Computed values

SOGGA gives Zn on the Ga site (site 3 of 4) in monoclinic Ga4Al3AsSb6 in Cm (1 of 12 replaced) (remark: doubtful: it includes the strain energy of another functional's geometry) a substitution energy of 0.47 eV. DFT (PBEsol) gives Cu on the Au site in tetragonal Pd2AuZn in P4/mmm (1 of 8 replaced) a substitution energy of 0.18 eV. SevenNet-0 (machine-learned potential) gives Nb on the Ti site in cubic Ti6Rh7Al16 in Fm-3m (1 of 6 replaced) a substitution energy of 0.38 eV. OFR2 gives Mg on the Mo site in beta-molybdenum diboride in R-3m (1 of 8 replaced) (remark: doubtful: it includes the strain energy of another functional's geometry) a substitution energy of 1.48 eV. DFT (PBEsol) predicts that Cl on the Se site in tetragonal Al2TeSe4 in I4/m (1 of 16 replaced) has a substitution energy of 0.18 eV. hybrid DFT (HSE06) gives As substituting for Bi in Cs2LiBi in Cmcm (1 in 8) a substitution energy of 0.10 eV. DFT (r2SCAN) gives Se on the Te site (site 1 of 3) in triclinic ordered Sc2S0.5Te2.5 in P-1 (1 of 15 replaced) a substitution energy of -0.74 eV. DFT (r2SCAN) gives Y on the Ca site (8-fold site) in rhombohedral Ca4IrO6 in R-3c (1 of 16 replaced) a substitution energy of -2.06 eV. hybrid DFT (HSE06) gives P substituting for As in Cs2Al2As2O9 in P-1 (1 in 8) a substitution energy of -4.03 eV. r2SCAN+rVV10 predicts that Mn on the vanadium site in rhombohedral HfTi3VN5 in R3m (1 of 4 replaced) (remark: doubtful: the cells may be in different spin or electronic states, so their differences needn't come from the stated change) has a substitution energy of 0.75 eV. BLYP predicts that vanadium on the Mo site (11-fold site) in monoclinic Mo3Al8 in C2/m (1 of 9 replaced) (remark: doubtful: it includes the strain energy of another functional's geometry) has a substitution energy of 0.60 eV. BEEF-vdW predicts that As on the Cu site in chalcopyrite copper aluminum sulfide in I-42d (1 of 10 replaced) (remark: doubtful: it includes the strain energy of another functional's geometry) has a substitution energy of 2.84 eV. DFT (r2SCAN) predicts that Bi on the Te site in tetragonal ordered Mg0.5Cd0.25Hg0.25Te in I-4 (1 of 16 replaced) (remark: doubtful: it includes the strain energy of another functional's geometry) has a substitution energy of 2.17 eV. N12 gives Sc substituting for Gd (site 1 of 3) in monoclinic Gd2O3 in C2/m (1 in 12) (remark: doubtful: it includes the strain energy of another functional's geometry) a substitution energy of 0.35 eV. hybrid DFT (HSE06) predicts that As on the Si site in orthorhombic Sc2SiS in Cmcm (1 of 8 replaced) (remark: doubtful: it includes the strain energy of another functional's geometry) has a substitution energy of -0.38 eV. DFT (r2SCAN) gives Ca on the Ba site in hexagonal BaZnGa in P6_3/mmc (1 of 8 replaced) a substitution energy of 0.14 eV. DFT (LDA) gives Y on the Ti site in D019 trititanium aluminide (1 of 18 replaced) (remark: doubtful: it includes the strain energy of another functional's geometry) a substitution energy of 1.23 eV. DFT (LDA) predicts that Sb on the Te site (next to 1 Ag and 3 Ga) in rhombohedral silver gallium telluride in R3m (1 of 14 replaced) has a substitution energy of 0.02 eV. hybrid DFT (HSE06) gives Sn on the As site (next to 1 Ga and 3 In) in triclinic ordered In2.5Ga0.5N2As in P1 (1 of 4 replaced) a substitution energy of 1.85 eV. hybrid DFT (HSE06) gives Li substituting for V in A15 V3Pd in Pm-3n (1 in 24) (remark: doubtful: it includes the strain energy of another functional's geometry) a substitution energy of 0.84 eV. r2SCAN+D3(BJ)-ATM gives Nb at a substitutional site in body-centered cubic gold (1 of 32 replaced) a substitution energy of 0.17 eV. HSE06+D3(BJ) gives Sb on the Sn site (site 1 of 2) in trigonal Zr2TiSn2Se10 in P3m1 (1 of 6 replaced) (remark: doubtful: it includes the strain energy of another functional's geometry) a substitution energy of 1.06 eV. WC predicts that F substituting for N (next to 6 Hf) in Hf3ZrN2 in P-3m1 (1 in 12) (remark: doubtful: it includes the strain energy of another functional's geometry) has a substitution energy of 0.88 eV. SG4 gives Mo on the vanadium site in A15 V3Pt (1 of 24 replaced) a substitution energy of 0.51 eV.